DFT results

r2SCAN+rVV10 gives SnTiSc2O6 (No. 147) a ρ of 4.28 g/cm3, a formation energy with respect to competing phases of 30 meV atom⁻¹ and a crystal binding energy relative to isolated atoms of 6.62 eV per atom.

r2SCAN+rVV10 gives IrBi2Se5 (No. 12) a ρ of 8.16 g/cm3, a formation energy with respect to competing phases of 82 meV atom⁻¹ and a crystal binding energy relative to isolated atoms of 3.62 eV per atom.

r2SCAN+U gives NbTi2O5 (No. 5) a ρ of 4.89 g/cm3 and a formation energy with respect to competing phases of 69 meV atom⁻¹.

DFT (r2SCAN) predicts that Ru3O4 (No. 10) has a ρ of 7.95 g/cm3, a formation energy with respect to competing phases of 71 meV atom⁻¹, a crystal binding energy relative to isolated atoms of 5.27 eV per atom and an electronic DOS g(EF) of 0.47 per eV per atom.

r2SCAN+U+rVV10 predicts that CaCu3O4 (Cmmm) has a ρ of 5.17 g/cm3 and a formation energy with respect to competing phases of 75 meV atom⁻¹.

DFT (r2SCAN) predicts that Hf2B (No. 63) has a ρ of 12.60 g/cm3, a formation energy with respect to competing phases of 63 meV atom⁻¹, a crystal binding energy relative to isolated atoms of 6.78 eV per atom and an electronic DOS g(EF) of 0.54 per eV per atom.

r2SCAN+rVV10 gives RuPoBr6 (No. 5) a ρ of 5.34 g/cm3, a formation energy with respect to competing phases of 37 meV atom⁻¹ and a crystal binding energy relative to isolated atoms of 2.67 eV per atom.

DFT (r2SCAN) gives BiPbAlGaMgLi (No. 156) a ρ of 5.49 g/cm3, a formation energy with respect to competing phases of 312 meV atom⁻¹, a crystal binding energy relative to isolated atoms of 2.43 eV per atom and an electronic DOS g(EF) of 0.30 per eV per atom.

r2SCAN+rVV10 gives Li2Mg3BiSbTe (P3m1) a ρ of 4.18 g/cm3, a formation energy with respect to competing phases of 20 meV atom⁻¹ and a crystal binding energy relative to isolated atoms of 2.76 eV per atom.

DFT (r2SCAN) predicts that Mo2BeZnN4 (No. 156) has a ρ of 6.96 g/cm3, a formation energy with respect to competing phases of 20 meV atom⁻¹ and a crystal binding energy relative to isolated atoms of 5.12 eV per atom.

Experimentally, TiAl3 (I4/mmm) has a density of 3.371 g/cm³ (X-ray density). DFT (r2SCAN) gives D022 titanium trialuminide (No. 139) a ρ of 3.42 g/cm3, a formation energy with respect to competing phases of 9 meV atom⁻¹, a crystal binding energy relative to isolated atoms of 4.30 eV per atom and an electronic DOS g(EF) of 0.39 per eV per atom.

DFT (r2SCAN) predicts that Ca4P2Te (Pnma) has a ρ of 2.96 g/cm3 and a crystal binding energy relative to isolated atoms of 4.01 eV per atom.

r2SCAN+U+rVV10 predicts that WMn2O7 (No. 14) has a ρ of 6.68 g/cm3 and a formation energy with respect to competing phases of 39 meV atom⁻¹.

r2SCAN+rVV10 gives Bi2PdMg (No. 156) a ρ of 8.94 g/cm3, a formation energy with respect to competing phases of 10 meV atom⁻¹, a crystal binding energy relative to isolated atoms of 3.19 eV per atom and an electronic DOS g(EF) of 0.34 per eV per atom.

r2SCAN+rVV10 gives MoTiCoS6 (No. 160) a ρ of 4.15 g/cm3, a formation energy with respect to competing phases of 60 meV atom⁻¹, a crystal binding energy relative to isolated atoms of 4.76 eV per atom and an electronic DOS g(EF) of 0.08 per eV per atom.

DFT (r2SCAN) predicts that Zn2NiMnHfGe4 (No. 8) has a ρ of 7.47 g/cm3, a formation energy with respect to competing phases of 67 meV atom⁻¹, a crystal binding energy relative to isolated atoms of 3.88 eV per atom and an electronic DOS g(EF) of 0.21 per eV per atom.

DFT (r2SCAN) gives AgMo6C (No. 148) a ρ of 9.82 g/cm3, a formation energy with respect to competing phases of 329 meV atom⁻¹, a crystal binding energy relative to isolated atoms of 5.25 eV per atom and an electronic DOS g(EF) of 0.55 per eV per atom.

r2SCAN+rVV10 predicts that Cu3LaSb2 (No. 129) has a ρ of 7.64 g/cm3, a formation energy with respect to competing phases of 177 meV atom⁻¹, a crystal binding energy relative to isolated atoms of 4.09 eV per atom and an electronic DOS g(EF) of 0.41 per eV per atom.

r2SCAN+rVV10 gives FeSi3P5 (No. 1) a ρ of 3.47 g/cm3, a formation energy with respect to competing phases of 41 meV atom⁻¹ and a crystal binding energy relative to isolated atoms of 4.37 eV per atom.

Experimentally, SrC2 (tetragonal, I4/mmm) has a density of 3.2 g/cm³. r2SCAN+rVV10 gives strontium dicarbide (SrC2) (No. 64) a ρ of 3.29 g/cm3 and a crystal binding energy relative to isolated atoms of 5.93 eV per atom.

DFT-PBEsol predicts that GaNi3FeGe3 (No. 6) has a ρ of 8.29 g/cm3, a formation energy with respect to competing phases of 58 meV atom⁻¹ and an electronic DOS g(EF) of 0.48 per eV per atom.

r2SCAN+rVV10 predicts that WMg2Se5 (No. 1) has a ρ of 5.73 g/cm3, a formation energy with respect to competing phases of 57 meV atom⁻¹ and a crystal binding energy relative to isolated atoms of 4.11 eV per atom.

DFT (r2SCAN) gives Zn2TiMoN4 (P63mc) a ρ of 6.53 g/cm3, a formation energy with respect to competing phases of 85 meV atom⁻¹ and a crystal binding energy relative to isolated atoms of 4.75 eV per atom.

DFT (r2SCAN) predicts that Ga2Pt (No. 189) has a ρ of 11.50 g/cm3, a formation energy with respect to competing phases of 172 meV atom⁻¹, a crystal binding energy relative to isolated atoms of 4.24 eV per atom and an electronic DOS g(EF) of 0.37 per eV per atom.

DFT (r2SCAN) gives TaGdN2 (No. 194) a ρ of 12.34 g/cm3, a formation energy with respect to competing phases of 30 meV atom⁻¹, a crystal binding energy relative to isolated atoms of 6.91 eV per atom and an electronic DOS g(EF) of 0.03 per eV per atom.

DFT (r2SCAN) gives Ga2MgGeN4 (No. 7) a ρ of 5.26 g/cm3, a formation energy with respect to competing phases of 15 meV atom⁻¹ and a crystal binding energy relative to isolated atoms of 4.48 eV per atom.

DFT (r2SCAN) predicts that CrNb15O13 (P4/nmm) has a ρ of 7.42 g/cm3, a formation energy with respect to competing phases of 14 meV atom⁻¹, a crystal binding energy relative to isolated atoms of 6.70 eV per atom and an electronic DOS g(EF) of 0.36 per eV per atom.

r2SCAN+rVV10 gives AgNbS2 (P63/mmc) a ρ of 5.83 g/cm3, a crystal binding energy relative to isolated atoms of 4.97 eV per atom and an electronic DOS g(EF) of 0.097 per eV per atom.

DFT (r2SCAN) gives elpasolite-type AgKCs2F6 a ρ of 4.48 g/cm3, a formation energy with respect to competing phases of -39 meV atom⁻¹ and a crystal binding energy relative to isolated atoms of 3.41 eV per atom.

DFT (r2SCAN) predicts that Al5Ni2 (No. 15) has a ρ of 4.23 g/cm3, a formation energy with respect to competing phases of 46 meV atom⁻¹, a crystal binding energy relative to isolated atoms of 4.32 eV per atom and an electronic DOS g(EF) of 0.27 per eV per atom.

DFT (r2SCAN) predicts that K2GeSi3O9 (No. 176) has a ρ of 3.32 g/cm3 and a crystal binding energy relative to isolated atoms of 5.64 eV per atom.

r2SCAN+rVV10 gives Cu3YSb3 (No. 129) a ρ of 7.52 g/cm3, a formation energy with respect to competing phases of 140 meV atom⁻¹, a crystal binding energy relative to isolated atoms of 3.86 eV per atom and an electronic DOS g(EF) of 0.30 per eV per atom.